Computed values

compound, space group, case, functional, remark, result
fluorite-type AuGa2(111) surface, -, 7.0 Å thick film, PBEsol+D3, doubtful: it includes the strain energy of another functional's geometry, γ_surf 1.09 J/m²
GaTeCl, Pnnm, "two-dimensional (2D) nanosheet, 2 monolayers", HSE06+D3(BJ)-ATM, -, calculated energy gap 3.17 eV
ordered Ge0.75Si0.25, P3m1, "neutral germanium antisite on the silicon site (site 1 of 3), supercell of 36 atoms, under germanium-rich conditions", SevenNet-0 (machine-learned potential), -, E_form -0.01 eV
TiNb2CN2, Imm2, "hafnium on the niobium site (site 1 of 2), 25% Hf doping", TPSS, -, average DOS within approximately ±0.4 eV of the Fermi level 0.372 states/eV per atom
MgCdHgS3, P3m1, "In substituting for Hg, 1 in 4", PBE+D3(BJ), doubtful: it includes the strain energy of another functional's geometry, energy of substitution -0.20 eV
MoNiP2, P-3m1, "neutral phosphorus vacancy defect, +0.8% biaxial epitaxial strain on (0001) (ordered-phase indexing), 36-atom simulation cell", PBEsol, -, average DOS within approximately ±0.4 eV of the Fermi level 0.391 states/eV per atom
MoCoSi, F-43m, -, PBEsol, doubtful: it includes the strain energy of another functional's geometry, ΔHf -0.24 eV/atom
Cu2ZnSnS4, I-42m, "Ga substituting for Sn, 1 in 4", PBEsol, doubtful, mean dopant–neighbour distance over the 4 closest atoms 2.319 Å
MgIn2Se4, R-3m, "sheet, 2 layers", HSEsol, -, calculated lowest direct band-gap energy E_dir 1.321 eV
HfTi7Si8, Fmmm, "neutral Si vacancy (site 2 of 2), 32-atom cell", r2SCAN, -, average DOS within approximately ±0.4 eV of the Fermi level 0.621 states/eV per atom
Al2In2BP5, Cm, -, SevenNet-0 (machine-learned potential), -, "isotropic shear modulus μ (Hill approximation) 29.62 GPa; Hill-averaged Young's modulus 79.30 GPa; max. Γ phonon freq. (computed cell) 575.7 cm⁻¹; Voigt-Reuss-Hill Poisson ratio ν_VRH 0.339; theoretical Vickers hardness (Hv, empirical model) 4.472 GPa; longitudinal wave speed cL in a polycrystal 5.781 km s⁻¹"
PdAu2Cu5, P4/mmm, "magnesium on the gold site (next to 8 Cu and 4 Pd), site fraction 1/8", LDA, -, average DOS within approximately ±0.4 eV of the Fermi level 0.284 states/eV per atom